Computed values

Formula & Symmetry & Method & Elastic shear modulus [GPa] & Elastic modulus [GPa] \\
\hline
orthorhombic LiO$_3$Sc$_2$ & Cmmm & r2SCAN meta-GGA & 119 & 292 \\